Task: estimate the r2SCAN meta-GGA result for CaIn5Al in P4/mmm, no. 123.
Answer: formation energy from the elements -0.20 eV atom⁻¹